| Crystal | Space group | System | Theory | Calculated band gap [eV] |
|---|---|---|---|---|
| LiAuF2 | R-3m | - | QSGW | 3.51 |
| Mg2SbP3 | Cmc21 | - | evGW@r2SCAN | 1.97 |
| V3TaTi2C4 | P-3m1, #164 | P = 4 GPa | DFT (r2SCAN) | 0.00 |
| SnCuZr6 | Pm-3, #200 | - | PBEsol+DMFT | 0.00 |